Simulation summary

With HSE06 hybrid DFT, we obtain for a film, in (10-10) orientation, of Y3PSe2 (approximately 14 Å thick, {211} in cubic notation, with indium replacing the outermost yttrium) a mean density of states in a window of roughly ±0.2 eV centred on EF of 0.181 states/eV per atom.
Calculations on the point defect Pt_Se^{×} (site 1 of 4) in Pt4SSe4Te3 (Pm) (24-atom supercell, elemental reference states) with MACE-MPA-0 (machine-learned potential) (remark: doubtful: it includes the strain energy of another functional's geometry) yield a formation enthalpy of 1.29 eV.
With r2SCAN+D3(BJ)-ATM, we obtain for Sc4Zr5 (I4/mmm) a mean density of states in a window of roughly ±0.2 eV centred on EF of 1.283 states/eV per atom.
With SevenNet-0 (machine-learned potential), we obtain for a neutral Zn vacancy (12-fold site) in Mg7YZn5 (Cm) (26-atom cell, from the pure elements) a formation enthalpy of 0.86 eV.
With TM, we obtain for the point defect Sb_Ti in FeB-type TiSi (1/16 substitution) a mean density of states in a window of roughly ±0.4 eV centred on EF of 0.480 states/eV per atom.
With DFT (PBEsol), we obtain for a (110) slab of WRhPt (I4mm) (3.9 Å thick) a calculated Eg of 0.00 eV.
Calculations on the point defect Ge_Ag in Ag2O3 (Fdd2) (1/12 substitution) with r2SCAN meta-GGA yield a lattice parameter a of 10.51 Å, a unit-cell parameter b of 13.03 Å, a unit cell dimension c of 3.604 Å, a mean distance between the dopant and its 4 nearest neighbours of 1.860 Å and a relative variation of the volume per atom of -1.354 %.
With r2SCAN meta-GGA, we obtain for the point defect I_S in Cs4SSe (R-3m) (1/4 substitution) (remark: doubtful: the moment doesn't fit the electron count, so bands are partly filled on this k-mesh) a total spin magnetic moment of the cell of 0.750 μB and a highest spin moment of any atom of 0.013 μB.
With HSE06+BSE, we obtain for KMgCuSe2 (P2/c) an index of refraction n at a wavelength of 589 nm accounting for electron-hole attraction of 2.445.
With HISS, we obtain for the point defect C_N^{×} in Sc4CN (P2/m) (24 atoms per supercell) a mean density of states in a window of roughly ±0.4 eV centred on EF of 0.470 states/eV per atom.
With r2SCAN+rVV10+SOC, we obtain for the point defect Bi_Sn (9-fold site) in Ba3In2Sn3 (P21/m) (1/12 substitution) (remark: doubtful: it includes the strain energy of another functional's geometry) a substitution energy E_sub of -0.27 eV.
With DFT (PBEsol), we obtain for K2PdH6 (Fm-3m) a polycrystalline shear modulus in the Voigt-Reuss-Hill approximation of 9.21 GPa, a Young's modulus E in the Hill approximation of 23.41 GPa, an elastic constant C11 of 28.90 GPa, an elastic constant C12 of 11.10 GPa, an elastic constant C44 of 9.43 GPa and a ν (Hill average) of 0.271.
With MACE-MPA-0 (machine-learned potential), we obtain for the point defect As_Bi in NiBi2 (Pa-3) (1/16 substitution) a substitution energy E_sub of -0.16 eV.
Calculations on Fe6Co (R-3) with MACE-MPA-0 (machine-learned potential) yield a bulk modulus B of 212 GPa.
With r2SCAN meta-GGA, we obtain for Al substituting for Hg in K2HgSiTe4 (I-42m) (1 in 4) a calculated largest gap near EF of 0.960 eV and a calculated energy gap between occupied and unoccupied states of 0.000 eV.
With DFT (PBEsol), we obtain for a (100) slab of YFePdSi2 (I-4m2) (11.8 Å thick) a surface energy per unit area of 2.08 J m-2.